Simulation summary

compound, space group, case, functional, result, experiment
InB3As2Sb2, No. 115, -, GGA-PBEsol, bulk elastic modulus 93 GPa, -
Mn3ZnC, No. 221, -2.4% biaxial strain parallel to (110), r²SCAN+SOC, average DOS within approximately ±0.2 eV of the Fermi level 0.378 states/eV per atom; maximum atom-resolved spin moment 3.375 μB; largest orbital moment magnitude on any atom 0.002 μB, "unstrained Mn3ZnC (cubic, Pm-3m): ordered moment = 1.6 μB (for Mn, ferromagnetic cubic phase, between 233 K and 380 K)"
ScGaN2, No. 164, -, PBEsol0, theoretical VBM–CBM gap 2.18 eV, -
Hf4TeS, No. 38, -, SG4, mean atomic volume 20.6 A^3/atom, -